LaO6Sr2Ta (R-3) by SevenNet-l3i5 (machine-learned potential) (remark: without LO-TO splitting) → ω_max(Γ) 735 1/cm